Simulation summary

r2SCAN gives a S(Te) center in kesterite ZnCu2GeTe4 (1-in-16 replacement) a ΔE_sub of -0.37 eV. PBEsol gives an Al(Pt) center (next to 1 Au, 10 Pt and 1 Sn) in intermetallic Pt4AuSn (space group #11) (1-in-16 replacement) a mean density of states in a window of roughly ±0.4 eV centred on E_F of 0.470 states/eV per atom. r2SCAN gives the gold germanide Au3Ge (space group #194) a mean density of states in a window of roughly ±0.4 eV centred on E_F of 0.303 states/eV per atom. HSE06 predicts that the copper indium gallium selenide Cu2InGaSe4 (space group #82) has a polycrystalline shear modulus in the Voigt-Reuss-Hill approximation of 9.74 GPa, a VRH Young's modulus of 25.92 GPa, a formation energy referenced to the I-42m phases of CuInSe2 and CuGaSe2 of -4.422 meV/atom and a Poisson's ratio from the Hill-averaged bulk and shear moduli of 0.331. LDA predicts that α-W2La2O9 (remark: doubtful: it includes the strain energy of another functional's geometry) has a heat of formation of -3.15 eV atom⁻¹. In the lab, W2La2O9 (P-1) shows a formation enthalpy of -3707 kJ/mol. MACE-MPA-0 (machine-learned potential) predicts that intermetallic MnFe7 (space group #139) has a bulk modulus B of 154 GPa. HSE06 predicts that a neutral Vac(Ba) center in cesium barium thorium sulfide Cs2BaThS4 (space group #10) (32-atom supercell) has a calculated width of the largest electronic gap close to E_F of 2.667 eV, a calculated HOMO-LUMO energy gap ΔE_HL of 0.045 eV, a net μ_spin per cell of 2 μB and a maximum atom-resolved spin moment of 0.319 μB. HSE03 predicts that Cl substituting for N in Mn7PdN2 (space group P4/mmm) (1 in 8) has a maximum atom-resolved spin moment of 4.151 μB. r2SCAN gives an I(Se) center in yttrium manganese selenide Y2MnSe4 (space group #141) (1-in-16 replacement) a lattice parameter a of 8.222 Å, a c of 11.62 Å, an average distance from the dopant site to its 4 nearest neighbors of 3.102 Å and a relative change in volume per atom of 1.123 %. r2SCAN gives Ca2Ag (space group P-62m) a heat of formation of -0.22 eV atom⁻¹. PBEsol gives the cesium lithium iron chloride Cs2LiFeCl6 (space group #225) (remark: not the ground state) a magnetization M of 0.50 Bohr magnetons per atom. MACE-MPA-0 (machine-learned potential) predicts that intermetallic RhCu6Ag2 (space group #44) has a heat of formation of 0.09 eV atom⁻¹.